Simulation summary

## ordered ScSi$_{0.5}$Ge$_{0.5}$Se$_3$ [R3, rhombohedral], (0001) biaxial strain, ε = -1.5%
PBE0 results
computed smallest direct gap: 2.749 eV

## Y2S3 [P-3m1]
rVV10 results
computed smallest direct gap: 2.086 eV
measured: Y2S3 (monoclinic, P21/m): band gap = 2.58 eV